Calculated properties

Formula & Symmetry & Case & Method & Remark & Result & experiment \\
\hline
tetragonal AgCsCl$_{3}$ & #139 & neutral missing Ag atom (6-fold site), 40-atom host supercell, chemical potentials taken from the elemental phases & DFT (LDA) & doubtful: it includes the strain energy of another functional's geometry & defect formation energy 1.4 eV & - \\
tetragonal Cu$_{2}$BaO$_{2}$ & #141 & Ni incorporated on the Cu sublattice, 1/12 substitution & r2SCAN+rVV10 & - & net spin magnetic moment per cell 1 μ_B; largest local spin magnetic moment μ$_{spin}$ 0.880 μ_B & - \\
tetragonal Sn$_{2}$CuPdLa & #129 & - & HISS & - & computed electronic band gap 0.0 eV & - \\
SrIrZn2 & R-3m & (10-10) surface, 9.9 Å film & DFT (PBEsol) & - & computed electronic band gap 0.0 eV & - \\
cubic ReRb$_{2}$Br$_{6}$(110) surface & #225 & 11.1-Å-thick slab & DFT (PBEsol) & not the ground state & conduction band minimum below the vacuum level 4.8 eV & - \\
KAg2PSe4(100) slab & I-42m & 6.8 Å slab & MS0 & - & conduction band minimum below the vacuum level 3.2 eV & - \\
tetragonal Sn$_{3}$RuY & #107 & Ta incorporated on the Y sublattice, 1/5 substitution & DFT (PBEsol) & - & ΔE$_{sub}$ 4.4 eV & - \\
Ba2AuP & R-3m & neutral Ba interstitial, 28-atom cell, from the pure elements & DFT (r2SCAN) & doubtful & defect formation energy 1.0 eV & - \\
Y3Ag2Si4 & C2/m & - & DFT (r2SCAN) & - & density of electronic states g(E) within roughly 0.4 eV on either side of the Fermi level 0.345 states/eV per atom & - \\
rhombohedral Sc$_{3}$S$_{2}$ & #166 & - & DFT (r2SCAN) & - & a 3.593 Å; unit-cell parameter c 26.29 Å & - \\
TiWO5 & Cm & (010) surface, 3.8 Å film & DFT (PBEsol) & - & ionization energy 6.8 eV & - \\
Pd2Al & I4/mmm & (100) surface, 13.2 Å film & DFT (r2SCAN) & - & mean NN distance 2.517 Å; slab thickness d between the centres of the outermost atoms 11.59 Å; shortest interatomic distance 2.470 Å & - \\
BaCaHf2O6 & Imm2 & neutral V_O (site 3 of 3), supercell of 30 atoms & hybrid DFT (HSE06) & - & largest displacement magnitude among host-lattice atoms 0.235 Å & - \\
Mg4PdAg2Sn & R-3m & neutral Sn-on-Mg antisite (14-fold site), 32-atom cell, from the pure elements & DFT (PBEsol) & - & defect formation energy 0.5 eV & - \\
orthorhombic Pt$_{6}$Ni$_{2}$Sr$_{4}$Si$_{3}$Ge$_{5}$ & #42 & - & MACE-MPA-0 (machine-learned potential) & - & transverse acoustic velocity v$_{T}$ in polycrystalline form 1.800 km s⁻¹; Θ$_{D}$ (elastic) 225.5 K & - \\
orthorhombic SnO$_{2}$ & #62 & - & evGW0@PBEsol & - & computed electronic band gap 2.5 eV & SnO2 (tetragonal): band gap 3.6 eV (bulk value) \\